DFT results

A surface Zr atom (bonded to 6 O, and to Br of the adsorbate; 1.7 Å below the adsorbate-free surface's top heavy atom) beside reacted HBr (split into Br (on Zr) and H (on O)) on hydroxylated monoclinic ZrO2(-111), with 4.5 bridging OH per nm² (coverage 0.75 per nm²) was studied in r2SCAN+rVV10 (remark: other products may be lower), where its shortest bond length Zr-O equals 2.08 Å, its longest bond length Zr-O equals 2.26 Å and its bond length Zr-Br (to the adsorbate) equals 2.79 Å.